formula	space group	method	remark	enthalpy of mixing ΔH_mix from the Pm-3m end members Lu₄NO₃ and Lu₄CO₃ [meV atom⁻¹]
Lu₈CNO₆	Fm-3m, #225	SOGGA	doubtful: it includes the strain energy of another functional's geometry	-3.422